Simulation summary

compound  system  functional  remark  minimum interatomic distance between O of the adsorbed molecule and Si of the substrate surface [Å]  minimum interatomic distance between Hf of the adsorbed molecule and N of the substrate surface [Å]  minimum interatomic distance between O of the adsorbed molecule and H of the substrate surface [Å]  percentage elongation of the most stretched Hf-O bond of the adsorbate [%]  net QTAIM (Bader) charge of the adsorbed species [e]
amorphous Si3N4, surface groups: 4.3 NH2/nm² + 4.3 NH/nm²  tetraisopropoxohafnium adsorbed, 2.33 nm² cell  r²SCAN+rVV10  one patch of a glass that a learned potential made; the slab has a lower form  1.83  2.28  2.21  18  -0.16